| compound | symmetry | case | theory | result |
|---|---|---|---|---|
| GaGe3Ni4 | Pmc21 | - | DFT-r2SCAN | atomic volume 13.2 Å^3/atom |
| AsPt5Se3 | Pc | (10-2) surface plane | DFT-r2SCAN | E_surf 0.74 J m⁻² |
| AgCs3GaSb3Zn | P-6 | - | r²SCAN+rVV10 | shear elastic modulus 18 GPa; modulus of elasticity in tension 45 GPa |
| CMg12NO13Ti3 | P3m1 | wavelength: 555, thickness: 200 | DFT-r2SCAN | color coordinate a* 15; colour coordinate b* 25; C* 29; solar-weighted absorptance of a planar surface 71 %; visible light transmission (VLT) at 200 nm film thickness 7 %; width of the hyperbolic energy window 0.44 eV |
| F3LiMn | Pnma | - | r²SCAN+U | bulk modulus B 72 GPa |
| CuN2P | R-3m | - | DFT-r2SCAN | formation energy per atom -0.12 eV atom⁻¹ |
| Hg9Na2Rb3 | Immm | - | Eliashberg theory (on r²SCAN's linear response, with PBEsol's spin-orbit correction) | Sommerfeld constant from r2SCAN with any spin-orbit coupling correction included 24.63 mJ/(mol K²); anisotropic Eliashberg Tc with the r2SCAN functional (incl. SOC correction, if any) 0.9 K; electron-phonon coupling strength 0.63; T_c (isotropic Migdal–Eliashberg) 0.8 K; clean-limit London penetration depth (r2SCAN, with any spin-orbit correction) 94 nm; coherence length ξ of the defect-free superconductor from r2SCAN, with any correction for spin-orbit interaction 462 nm |
| AgAu2K2 | Imm2 | - | r²SCAN+rVV10 | plasma frequency anisotropy ω_p,mid/ω_p,max along the principal axes 0.97; solar-weighted absorptance of a planar surface 51 %; visible light transmission (VLT) at 10 nm film thickness 46 %; plasmonic FOM (−Re ε/Im ε) at 633 nm 0.55; reflectance R at λ = 633 nm 47 %; reflectance difference between polarizations at 633 nm 64 points |